Calculations on tetragonal Al1 Au2 Sr1 Zn1 [I-4m2] with r2SCAN yield a formation energy of -0.6 eV per atom. With r2SCAN, we obtain for MgHfCo2 [P4/mmm] a formation energy of -0.2 eV per atom. Calculations on rhombohedral B6 Ce5 Mn2 [R-3m] with r2SCAN yield a formation energy of -0.4 eV per atom. With r²SCAN+U, we obtain for rhombohedral Cu3FeCmTi3O12 [R-3] a formation energy of -2.4 eV per atom. With r²SCAN+U+rVV10, we obtain for Fe2PdI8 [C2/m] a formation energy of -0.2 eV per atom. Calculations on rhombohedral H12 K2 Pd3 Pu1 [R-3m] with r2SCAN yield a formation energy of -0.3 eV per atom. Calculations on monoclinic As1 Ba1 Cu1 Se3 [P2_1/m] with r²SCAN+rVV10 yield a formation energy of -0.9 eV per atom. With r2SCAN, we obtain for monoclinic Bi1 O2 S1 Y1 [P2_1/m] a formation energy of -2.3 eV per atom. Calculations on hexagonal C2 Cu1 Hf4 Sn1 [P-6m2] with r2SCAN yield a formation energy of -0.7 eV per atom. Calculations on monoclinic Bi1 Pu1 Se4 Tl2 [P2/m] with r²SCAN+rVV10 yield a formation energy of -0.9 eV per atom. Calculations on orthorhombic Mg5 Sn2 Sr1 [Immm] with r2SCAN yield a formation energy of -0.3 eV per atom. Calculations on Ag5In2Sn [I4/mmm] with r2SCAN yield a formation energy of 0.0 eV per atom. Calculations on orthorhombic Co5 Sn1 Y12 [Immm] with r2SCAN yield a formation energy of -0.2 eV per atom. With r2SCAN, we obtain for CaAcZn2 [Fm-3m] a formation energy of -0.3 eV per atom. Calculations on CsMn2Br6 [C2/m] with r²SCAN+U+rVV10 yield a formation energy of -1.3 eV per atom. With r2SCAN, we obtain for monoclinic Ag2 Co1 Se6 V2 [C2/m] a formation energy of -0.5 eV per atom.